Computed values

At the r2SCAN level, Ba2Au4Ge5 (space group Fmmm, orthorhombic) shows a ⟨q_Bader⟩(Ba) of 1.34 e, a ⟨q_Bader⟩(Au) of -0.70 e and a ⟨q_Bader⟩(Ge) of 0.03 e.
According to r2SCAN, Ti6NiSn2 (space group P-62m, hexagonal) has a Drude plasma energy ħΩ_p of 1.87 eV, an RMS Fermi velocity of 2.09 ×10⁵ m/s, a ρ·λ of 33.8 ×10⁻¹⁶ Ω m², a lowest free-carrier plasma energy of 1.04 eV, a maximum plasma energy ħω_p of 2.89 eV and a ρ × λ (best axis) of 15.9 ×10⁻¹⁶ Ω m².